Computed values

Calculations on In2PaBr4Cl2 (C2/m, monoclinic) with r2SCAN+rVV10 yield a sizes of spin moments (with spin-orbit coupling, Pa) of 0.85 μB and a net spin moment (with spin-orbit coupling) of 0.94 μB per formula unit.
Calculations on Sc4Rh2Pt intermetallic (R-3m, rhombohedral) with r2SCAN yield a colour CIELAB (L*) of 79, a colour CIELAB (a*) of -5, a colour CIELAB (b*) of 18 and a colour CIELAB (C*) of 19.
With r2SCAN+rVV10, we obtain for Sn3SbTe2 (I4mm, tetragonal) a theoretical band gap with spin-orbit coupling of 0.00 eV.
With r2SCAN, we obtain for Sr2Rh2Al intermetallic (Immm, orthorhombic) a permittivity at 633 nm (ε1) of 0.23 and a permittivity at 633 nm (ε2) of 12.